Computed values

SCAN+rVV10 predicts that tetragonal InCo<sub>6</sub>Sb [P4/mmm] (remark: doubtful: it includes the strain energy of another functional's geometry) has a formation energy from the elements of 0.17 eV atom⁻¹.
PET-OMAD-S (machine-learned potential) gives monoclinic TiCuTlSe<sub>3</sub> [P2<sub>1</sub>/m] a formation energy from the elements of -0.74 eV atom⁻¹.